Simulation summary

* α-cristobalite SiO<sub>2</sub>(101) surface with 4.9 single silanol groups/nm², reaction O-Ta(NMe2)4* + H2O2 → O-Ta(NMe2)3(OOH)* + HNMe2 (co-reactant's ligand exchange; following O-H* + Ta(NMe2)5 → O-Ta(NMe2)4* + HNMe2; the grafted Ta is bonded to one O of the surface), 1.63 nm² cell: rev-vdW-DF2//r2SCAN+rVV10 (remark: not checked against measurements) adsorption energy before reaction (negative if bound) -0.73 eV, reaction energy (from the separated reactants to the separated products) -0.45 eV, reaction energy (from the separated reactants to the separated products, at the best site found) -0.84 eV, reaction energy (from the separated reactants to the adsorbed products, before desorption) -1.65 eV, desorption energy of the gaseous product 1.20 eV
* Si(110) with a monolayer of F (one on each outermost Si atom), etch step (*Si)(*SiF)2SiF + H2O(g) → (*Si)(*SiF)2Si(OH) + HF(g) (H2O replacing F), 1.25 nm² cell: rev-vdW-DF2//r2SCAN+rVV10 (remark: not checked against measurements) adsorption energy before reaction (negative if bound) -0.36 eV, reaction energy (from the separated reactants to the separated products) 0.18 eV, reaction energy (from the separated reactants to the adsorbed products, before desorption) 0.38 eV
* monolayer MoS2, with one top S in 16 missing, etch step SF4(g) → F (on 3 Mo) + SF3 (near the surface, with no covalent bond to it) (SF4 breaking its S-F bond), 1.40 nm² cell: r2SCAN+rVV10 (remark: not checked against measurements) adsorption energy before reaction (negative if bound) -0.32 eV
* (100) facet of HfF<sub>4</sub>, ligand transfer F* + AlCl2(CH3) → Cl* + AlFCl(CH3), which hands Cl to a top Hf atom (originally bonded to 6 F), 1.52 nm² cell: HSE06-D3(BJ)//r2SCAN+rVV10 (remark: not checked against measurements) adsorption energy before reaction (negative if bound) -1.72 eV, reaction energy (from the separated reactants to the separated products) -0.02 eV, reaction energy (from the separated reactants to the adsorbed products, before desorption) -1.85 eV, desorption energy of the gaseous product 1.83 eV
* (100) facet of LiF, ligand transfer F* + CF3COOH → CF3COO* + HF, which hands CF3COO to a top Li atom (originally bonded to 5 F), 1.18 nm² cell: RPBE//r2SCAN+rVV10 (remark: not checked against measurements) adsorption energy before reaction (negative if bound) -0.21 eV
* Si<sub>0.5</sub>Ge<sub>0.5</sub>(100)-(2×1):Cl (one Cl per dimer atom), etch step Cl2(g) → Cl (held as an anion, near the surface but with no covalent bond to it) + Cl (on a further Ge and a further Si), with the surface's Ge-Si parted (the first reaction of Cl2 near the Si-Ge back bond of (*Ge)2(*GeCl)SiCl), near the site: one Ge that starts bonded to Si at 2.38, Ge at 2.44, Ge at 2.44 and Ge at 2.45 Å, 1.22 nm² cell: rev-vdW-DF2//r2SCAN+rVV10 (remark: not checked against measurements; one random arrangement of the alloy) adsorption energy before reaction (negative if bound) -0.22 eV, reaction energy (from the separated reactants to the product) -0.35 eV
* a-Si<sub>3</sub>N<sub>4</sub> with 4.3 NH<sub>2</sub>/nm² and 4.3 NH/nm², etch step (*N)SiF3 + HF(g) → *NH + SiF4(g) (HF breaking the last Si-N back bond; once the site has reacted with 2 HF), at the Si that starts bonded to F at 1.58, F at 1.58, F at 1.58 and N at 1.67 Å, whose 1.67 Å bond breaks, 1.16 nm² cell: r2SCAN+rVV10 (remark: not checked against measurements; one patch of a glass that a learned potential made; one site of one small amorphous model; the surface is metastable, as it has a lower form) adsorption energy before reaction (negative if bound) -0.85 eV
* 4H-SiC(0001) slab whose top-layer Si atoms are each capped with a single H, etch step (*C)3Si• + CH2F2(g) → (*C)3SiF + CH2F(g) (the dangling bond taking F from CH2F2), 0.98 nm² cell: RPBE//r2SCAN+rVV10 (remark: not checked against measurements; on the hexagonally stacked one of this polytype's two terraces) adsorption energy before reaction (negative if bound) 0.05 eV, reaction energy (from the separated reactants to the separated products) -1.14 eV, reaction energy (from the separated reactants to the adsorbed products, before desorption) -1.12 eV, desorption energy of the gaseous product -0.03 eV
* otherwise H-covered Ge(001)-2×1, reaction SiHCl3(g) → SiHCl2* + Cl* (dissociative adsorption; SiHCl2 goes to the Ge atom and Cl to the B atom) at the two atoms of one dimer (bare Ge and bare B), 2.56 nm² cell: r2SCAN+rVV10 (remark: not checked against measurements) adsorption energy before reaction (negative if bound) -0.38 eV, reaction energy (from the separated reactants to the product, at the best site found) -1.58 eV
* monoclinic ZrO<sub>2</sub>(-111) hydroxylated to 4.5 bridging OH/nm², reaction O-H* + Zr(MeCp)2Me(OMe) → O-Zr(MeCp)2(OMe)* + CH4 (first ligand exchange), 1.33 nm² cell: rev-vdW-DF2//r2SCAN+rVV10 (remark: not checked against measurements; includes a rearrangement of the surface) adsorption energy before reaction (negative if bound) -1.44 eV
* H-terminated Ge(100)-(2×1) (one H per dimer atom), etch step (*Ge)2(*GeH)Ge• + Cl2(g) → (*Ge)2(*GeH)GeCl + Cl(g) (the dangling bond taking Cl from Cl2), 1.28 nm² cell: r2SCAN+rVV10 (remark: not checked against measurements; without the halogen atom's spin-orbit coupling) adsorption energy before reaction (negative if bound) -0.32 eV
* clean GaAs(110), etch step *GaF2 + HF(g) → *GaF2-F + H (on 1 As), where F is shared with Ga (HF splitting its H-F bond; once the site has reacted with 2 HF), 1.35 nm² cell: HSE06-D3(BJ)//r2SCAN+rVV10 (remark: not checked against measurements) adsorption energy before reaction (negative if bound) -0.62 eV, reaction energy (from the separated reactants to the product) -0.55 eV
* InN(11-20) clean surface, reaction Al(CH3)3(g) → Al(CH3)2* + CH3* (dissociative adsorption; Al(CH3)2 goes to the N atom and CH3 to the In atom) at two bonded surface atoms (bare In and bare N), 1.40 nm² cell: ωB97M-V//r2SCAN+rVV10 (remark: not checked against measurements) adsorption energy before reaction (negative if bound) -2.93 eV, reaction energy (from the separated reactants to the product) -2.73 eV
* bare α-Al2O3(1-102), etch step CH3F(g) → CH3 (on 1 O) + F (on 1 Al) (CH3F breaking its C-F bond), 1.22 nm² cell: HSE06-D3(BJ)//r2SCAN+rVV10 (remark: not checked against measurements) adsorption energy before reaction (negative if bound) -0.81 eV, reaction energy (from the separated reactants to the product) -1.60 eV
* AlN(000-1) under H coverage, reaction AlCH3(g) + H* → AlH(CH3)* (insertion in a surface bond) at a surface N atom, H on three top atoms in four, 1.00 nm² cell: rev-vdW-DF2//r2SCAN+rVV10 (remark: not checked against measurements) adsorption energy before reaction (negative if bound) -1.51 eV, reaction energy (from the separated reactants to the product) -2.72 eV
* GaN(0001), with three F for every four top Ga atoms, ligand transfer F* + SiCl4 → Cl* + SiFCl3, which hands Cl to a top Ga atom (originally bonded to 3 N and 3 F), 1.40 nm² cell: HSE06-D3(BJ)//r2SCAN+rVV10 (remark: not checked against measurements; the polar slab has an unscreened field) adsorption energy before reaction (negative if bound) -1.00 eV, reaction energy (from the separated reactants to the separated products, in the surface's lowest form found) -1.08 eV